r2SCAN gives B5N4P (Imm2) an atomic volume of 7.0 A^3/atom.
HSE06 gives Sr2TaNO3 (Immm) (+3% biaxial strain in the (001) plane, other dimensions held) a mean nearest-neighbour distance of 2.170 angstrom, a minimum distance from N to its nearest neighbors of 2.087 angstrom and a distance from nitrogen to the furthest atom in its first coordination sphere of 2.087 angstrom.
HSE06 gives ordered Hf0.5Zr0.25Ti0.25O2 (C2/m) (under biaxial strain of +1% in the (001) plane) an atomic volume of 12.0 A^3/atom.
r2SCAN predicts that BaAgAlGa2 (Imm2) (on the lattice of BaAgInGa2) has a N(E) within ~0.2 eV of EF of 0.405 states/eV per atom.
PET-OMat-S (machine-learned potential) gives ordered Hg0.5Zn0.5S0.5Se0.5 (P2/m) (remark: without LO-TO splitting) a top zone-centre optical mode of 229 cm^-1.
LDA gives ordered Ga0.2Al0.8P0.8As0.2 (R3m) a computed direct gap Eg,dir of 1.743 eV.
r2SCAN gives Al5Cu2Ta (I4/mmm) (under an applied pressure of 6 GPa) a N(E) within ~0.2 eV of EF of 0.330 states/eV per atom, a Hill shear modulus of 53.27 GPa, a Young's modulus (Voigt–Reuss–Hill average) of 143.5 GPa, an elastic constant C11 of 253.0 GPa, an elastic constant C12 of 86.55 GPa and an elastic constant C13 of 153.3 GPa.
r2SCAN gives ordered Mg0.5Zn0.5LaSn (Immm) a Debye temperature from elastic constants of 259.2 K.
LAK gives SrPtSi3 (I4mm) an atomic volume of 18.6 A^3/atom.
r2SCAN gives CaN2O8Ti (P-3) a bulk elastic modulus of 79 GPa.
BLYP predicts that Ba2ScN4 (I4/mmm) (on the lattice of Ba2ScO4) has a computed band gap Eg of 0.00 eV.
PBEsol predicts that LiS3Ta (Pnma) (under biaxial strain of +1% in the (010) plane) has an atomic volume of 18.3 A^3/atom.